Calculated properties

Task: estimate the HSE06 result for NiPt2Fe3 (P4/mmm) (remark: doubtful: the cells may be in different spin or electronic states, so their differences needn't come from the stated change).
Answer: cell volume per atom 13 Å3/atom

Task: estimate the GGA-PBEsol result for SnHgNa2Se3S (P1).
Answer: formation energy -0.6 eV atom⁻¹